{"formula": "orthorhombic IrCo₆Ag₅", "sg": "Cmmm", "xc": "HSE", "remark": "doubtful: it includes the strain energy of another functional's geometry", "formation energy [eV/atom]": 0.12}
{"formula": "trigonal LuAlSi₂", "sg": "P3̄m1", "xc": "HSE", "electronic density of states near the Fermi level (within about 0.2 eV) [states/eV per atom]": 0.276}